First-principles data

When a full inhibitor layer of aniline (bound by aniline → C6H6N* + ½ H2) on Mo(110), with half a layer of O in threefold hollows (2×1) (1.82 nm² cell, 3.9 molecules per nm²) is calculated with r²SCAN+rVV10, the average nitrogen–molybdenum distance for the bonds that attach the adsorbate to the surface is 2.18 Å, the Bader charge of the largest adsorbed moiety of a molecule, averaged over the molecules is -0.45 e and the change in surface dipole moment per simulation cell from the uninhibited surface (positive when its positive end faces outward) is 1.23 e Å.